densified amorphous SiO2, one Xe atom, at one cell's lowest site, centred 2.69 Å from the nearest atom of the undisturbed glass, closest contact Xe to O 3.01 Å by r2SCAN+rVV10 (remark: not checked against measurements; the glass is a bond-switching model) → solution energy (from the free gas, negative if bound) 0.69 eV, zero-point correction to the solution energy 0.02 eV
porous organosilicate glass (SiCOH) with a CH3:Si ratio of 2:3 (Si27C18O45H54 model), one CO2 molecule, at the minimum-energy site of one simulation cell, centre 2.83 Å from the closest atom of the guest-free glass, closest contact O···H = 2.72 Å by r2SCAN+rVV10 (remark: not checked against measurements; the glass is a bond-switching model) → solution energy (from the free gas, negative if bound) -0.41 eV, zero-point correction to the solution energy 0.02 eV